DFT results

r2SCAN-D4//ωB97X-D3(BJ) run on gas-phase dissociative electron attachment e⁻ + GeCl2(PMe3) → GeCl(PMe3) + Cl⁻ (remark: not checked against measurements) finished: thermochemical threshold energy at 0 K = 0.38 eV
a mean-field microkinetic model on r2SCAN+rVV10//rev-vdW-DF2 (worse than guessing on published processes) run on thermal ALD of Ir on Ir(111) from Ir(acac)3, then HI, then H2, doses: 10 Pa for 2 s then 100 Pa for 10 s then 100 Pa for 10 s, with 5 s purges, acac: acetylacetonate (remark: this model missed its lab check; the model has no sink for the precursor's carbon, so any that stays limits growth; no sign that the precursor is stable) finished: highest temperature of the ALD window (scanned from 50 to 400 °C) = 400 °C
r²SCAN run on V_OH defect (one H inside an O vacancy) in a-In-Ga-Zn-O with In:Ga:Zn = 10:1:1, charge 0, with H bonded to Ga at 1.64 Å, In at 2.16 Å, and 2.61 Å from the nearest O (remark: a learned potential made the glass) finished: Bader charge of H = -0.50 e
HISS run on gallium dangling bond back-bonded to three nitrogen atoms near the interface of Al₂O₃ with the (0001) surface of Al₀.₂₅Ga₀.₇₅N, 0.9 Å into the Al0.25Ga0.75N from interface 1, the Ga face, (0001), of Al0.25Ga0.75N against Al2O3, total charge 0, reaction: Ga• + H2 → Ga-H + H (remark: one path at one site in one model; not checked against measurements) finished: forward barrier = 0.68 eV